Calculated properties

Formula & Space group & System & observed & Functional & Ionisation energy [eV] \\
\hline
(110)-oriented chalcopyrite ZnGeAs$_{2}$ surface & - & - & - & r2SCAN meta-GGA & 5.18 \\
Cs2MgGe & Cmcm & (100) surface & - & r2SCAN meta-GGA & 1.63 \\
(110)-oriented MoIn$_{26}$P$_{27}$ surface & F$\bar{4}$3m, cubic & - & - & r2SCAN+rVV10 & 4.42 \\
(130)-oriented YHf$_{3}$N$_{5}$ surface & Cmcm, orthorhombic & - & - & DFT (PBEsol) & 3.65 \\
NaAgScInO4 & P21/m & (101) surface & - & r2SCAN meta-GGA & 4.95 \\
(110)-oriented SrHf$_{2}$(CN$_{2}$)$_{5}$ surface & Pmmm, orthorhombic & - & - & r2SCAN meta-GGA & 6.07 \\
(010)-oriented BeZn$_{2}$Si$_{3}$As$_{6}$ surface & Fdd2, orthorhombic & - & - & r2SCAN meta-GGA & 5.41 \\
ZnGa4As4S & R3m & (11-20) surface & - & r2SCAN meta-GGA & 5.28 \\
(130)-oriented SrCuInS$_{3}$ surface & Cmcm, orthorhombic & - & - & r2SCAN+rVV10 & 4.50 \\
K3SbO & Cm & (010) surface & - & r2SCAN+rVV10 & 2.87 \\
(001)-oriented VMoO$_{5}$ surface & P4/n, tetragonal & - & - & r2SCAN+rVV10 & 6.55 \\
(0001)-oriented Li$_{2}$Ge(OH)$_{6}$ surface & P$\bar{3}$, trigonal & - & - & r2SCAN+rVV10 & 5.87 \\
Cu2HfI6 & P-1 & (110) surface & - & r2SCAN+rVV10 & 5.91 \\
(30$\bar{4}$)-oriented Zn$_{2}$Be$_{3}$Te$_{5}$ surface & P2$_{1}$, monoclinic & - & - & r2SCAN meta-GGA & 5.63 \\
(001)-oriented Hg$_{3}$ZnSe$_{4}$ surface & I$\bar{4}$2m, tetragonal & - & - & r2SCAN+rVV10 & 5.53 \\
(001)-oriented beta′-MoO$_{3}$ surface & - & - & MoO3 (Pnma): ionisation energy = 9.5 eV & r2SCAN+U+rVV10 & 8.02 \\
(001)-oriented Cs$_{2}$Ni$_{5}$Al$_{2}$O$_{6}$(AsO$_{4}$)$_{2}$ surface & P$\bar{1}$, triclinic & - & - & r2SCAN+U+rVV10 & 2.25 \\
CdBe2S3 & Cmc21 & (100) surface & - & r2SCAN+rVV10 & 7.06 \\
AcCdSbSe & Pmmn & (112) surface & - & r2SCAN+rVV10 & 4.16 \\
(100)-oriented BiInS surface & C2/m, monoclinic & - & - & r2SCAN+rVV10 & 4.90 \\
LiBaCuS2 & Fddd & (013) surface & - & r2SCAN meta-GGA & 3.65 \\
(110)-oriented Cd$_{2}$Ta$_{2}$O$_{7}$ surface & Fd$\bar{3}$m, cubic & - & - & r2SCAN+U & 6.17 \\
(0001)-oriented CsScZr$_{2}$N$_{4}$ surface & P6$_{3}$/mmc, hexagonal & - & - & r2SCAN+rVV10 & 1.23 \\
Cd2RuCl6(001) surface & C2/m & - & - & r2SCAN meta-GGA & 5.76 \\
(100)-oriented SrAgCuSiTe$_{4}$ surface & I$\bar{4}$, tetragonal & - & - & r2SCAN meta-GGA & 4.84 \\
SrSnAs2 & I4/mcm & (110) surface & - & r2SCAN+rVV10 & 2.73 \\
(20$\bar{1}$)-oriented monoclinic Y$_{2}$O$_{3}$ surface & C2/m, monoclinic & - & - & r2SCAN meta-GGA & 6.43 \\
(110)-oriented TiSi$_{2}$O$_{6}$ surface & Pbcn, orthorhombic & - & - & r2SCAN meta-GGA & 7.89 \\
(0001)-oriented CsCu$_{3}$S$_{2}$ surface & P$\bar{3}$m1, trigonal & - & - & r2SCAN+rVV10 & 2.74 \\
(110)-oriented Al$_{2}$SiSe surface & Pna2$_{1}$, orthorhombic & - & - & r2SCAN meta-GGA & 4.73 \\
(112)-oriented YRhO$_{3}$ surface & Pnma, orthorhombic & - & - & r2SCAN meta-GGA & 5.11 \\
(013)-oriented LiBaCuTe$_{2}$ surface & Fddd, orthorhombic & - & - & r2SCAN meta-GGA & 4.01 \\